Simulation summary

Zn2Ag3 (space group No. 12)
functional: r²SCAN
mean bond length at the Zn site for 12-fold coordination: 2.827 angstrom

Au4Cu2LiZn2 (space group C2/m)
functional: r²SCAN
mean bond length at the Zn site for 12-fold coordination: 2.779 angstrom
mean bond length at the Li site for 12-fold coordination: 2.721 angstrom